When Ga2HgO4 (Fd-3m) is calculated with HSE06 hybrid DFT (remark: or more), the minimum vertical separation between the two lowest conduction bands near the CBM (HSE06) is 3 eV.